{"compound": "orthorhombic HfO2", "space_group": "Pca2_1", "system": "F-on-O substitution, O site surrounded by 3 Hf atoms averaging 2.10 Å away, m_tot(q = 0) = 1 μB, m_tot(q = -1) = 0 μB, q = 0 not in its ground-state configuration", "method": "HSE06 hybrid DFT", "remark": "one charge is never the lowest (negative U); such energies were too low in their lab check", "vertical optical ionization energy, electron to the conduction band, initial charge state -1 [eV]": 2.09, "Eem^vert (h⁺ capture, initial q = -1) [eV]": 4.00}